Task: estimate the WC result for the Cu₂AgPt (1 0 0) surface [I4/mmm] (8.0 Å thick film).
Answer: calculated Eg 0.00 eV

Task: estimate the r2SCAN+SOC result for Pt₅YMg₄ [P4/mmm].
Answer: calculated Eg 0.00 eV

Q: What does vdW-DF2 give for the AgH₃NBr (0 1 0) surface [P2₁/m] (14.8 Å thick film)?
A: The calculated Eg is 2.32 eV.

Q: What does DFT-HSE06 give for the VTiAs (1 0 1) surface [P4/nmm] (9.5 Å thick film)?
A: The calculated Eg is 0.00 eV.

Q: What does DFT-PBEsol give for the PdSrP (0 0 1) surface [P2₁3] (12.7 Å thick film)?
A: The calculated Eg is 0.00 eV.

Task: estimate the TASK result for the (010) surface of Rb2CdO2 [Pbcn] (9.5 Å film).
Answer: calculated Eg 2.13 eV

Task: estimate the DFT-PBEsol result for Y2Pt2Sn [P4/mbm].
Answer: calculated Eg 0.00 eV

Q: What does DFT-r2SCAN give for the Fe₅O₈ (1 1 0) surface [C2/m] (14.3 Å thick film)?
A: The calculated Eg is 0.00 eV.

Q: What does DFT-r2SCAN give for the CuPtZr₄ (1 0 0) surface [I422] (13.3 Å thick film)?
A: The calculated Eg is 0.00 eV.

Q: What does DFT (LDA) give for the (010) surface of BaAg [Pnma] (4.9 Å film)?
A: The calculated Eg is 0.00 eV.

Task: estimate the HISS result for the (110) surface of Al2SSe2 [Imm2] (10.8 Å film).
Answer: calculated Eg 3.64 eV

Task: estimate the DFT-r2SCAN result for Cd₃SnTeSe₃ [Fmm2].
Answer: calculated Eg 0.00 eV

Task: estimate the DFT-HSE06 result for Cu3Ag3Al2 [Pmm2].
Answer: calculated Eg 0.00 eV

Q: What does DFT-r2SCAN give for the CoNb₂ (1 0 1) surface [I4/mcm] (3.8 Å thick film)?
A: The calculated Eg is 0.00 eV.

Task: estimate the DFT-HSE06 result for the ZnHg₄S₅ (1 0 0) surface [I4̄m2] (4.1 Å thick film).
Answer: calculated Eg 2.23 eV

Task: estimate the SG4 result for SnHgAgLiS₃Te [P1].
Answer: calculated Eg 0.38 eV

Task: estimate the sX-LDA result for MgSrH₄ [Cmc2₁].
Answer: calculated Eg 3.17 eV

Task: estimate the DFT-HSE06 result for the Ag₅F₃Br₂ (1 0 0) surface [C2/m] (15.4 Å thick film).
Answer: calculated Eg 1.15 eV

Task: estimate the r2SCAN+D3(BJ)-ATM result for the barium monoxide (101̄0) surface [P6₃/mmc] (7.8 Å thick film).
Answer: calculated Eg 2.08 eV
Measurements on bulk BaO (Fm-3m) find a band gap of 3.9 eV.

Q: What does rVV10 give for ZrHfS₂Te₂ [C2/m]?
A: The calculated Eg is 0.00 eV.

Q: What does DFT-r2SCAN give for Co₅Ir [P6̄2m]?
A: The calculated Eg is 0.00 eV.

Q: What does DFT-HSE06 give for the ZnCuIrSr (112̄0) surface [R3m] (6.4 Å thick film)?
A: The calculated Eg is 0.00 eV.

Q: What does DFT-HSE06 give for Co₃Ti₂Ge [P6₃/mmc]?
A: The calculated Eg is 0.00 eV.

Task: estimate the HSE06+D3(BJ) result for Nb₂ZrTe₆ [C2/m].
Answer: calculated Eg 0.00 eV